Computed values

monoclinic AlGaPSb (space group Pm) was studied in PET-OMAD-S (machine-learned potential), where its B0 equals 62 GPa.
N substituting for O (N(O)) in rhombohedral BaB2GeO6 (space group R-3) (sublattice concentration 1/24) was studied in r2SCAN meta-GGA, where its energy of substitution equals 4.81 eV.
tetragonal Ca-La-Cu compound Ca2LaCu(110) surface (space group P4mm) (10.2 Å thin film) was studied in HISS+SOC, where its theoretical band gap equals 0.00 eV.
Within r²SCAN+D3(BJ)-ATM, tetragonal Y2O2BrI (space group P4mm) (remark: doubtful) is found to have a hole effective mass (harmonic mean over directions) of 0.729 m₀.
tetragonal Ta-Mo compound Ta2Mo3(110) surface (space group P4/mmm) (6.7 Å thin film) was studied in r2SCAN meta-GGA, where its mean nearest-neighbour (NN) spacing equals 2.712 Å, its geometric slab thickness excluding atomic radii equals 4.539 Å and its shortest interatomic distance equals 2.622 Å.
Br substituting for N (Br(N)) in hexagonal MgMoN2 (magnesium molybdenum nitride) (space group P63/mmc) (sublattice concentration 1/16) was studied in r2SCAN meta-GGA, where its lattice constant a equals 2.950 Å, its c-axis length equals 10.85 Å, its doped-site bond distance d_avg, averaged over the 6 nearest neighbours equals 2.407 Å and its relative change in mean atomic volume equals 6.003 %.
Within SevenNet-l3i5 (machine-learned potential), orthorhombic Ca-Ni compound Ca2Ni (space group Cmcm) is found to have a formation energy per atom of -0.10 eV atom⁻¹.
orthorhombic ordered Cs0.2Rb0.8Br (space group Immm) was studied in vdW-DF3-opt2, where its theoretical largest spacing between adjacent energy levels near the Fermi level equals 4.014 eV and its theoretical energy gap between occupied and unoccupied states equals 4.014 eV.